Simulation summary

[r2SCAN] Cs2NaOsO6 [Fmm2]: E_f = -1.4 eV/atom
[r2SCAN+rVV10] IrMo3Te5 [P31m]: E_f = 0.0 eV/atom